SnSiO4 [I-4] (+3% isotropic strain within the (001) plane) was studied in r²SCAN (remark: without LO-TO splitting), where its top optical phonon equals 978 cm-1.
Within r²SCAN, seifertite (SiO2) is found to have a mean electronic relative permittivity of 3.316 and a long-wavelength refractive index (mean over directions) of 1.821. Experiment gives SiO2 (phase not stated) an electronic permittivity of 2.3 (from n squared). Experiment gives SiO2 (quartz, P3121) a refractive index of 1.542 (single crystal, at 589.3 nm).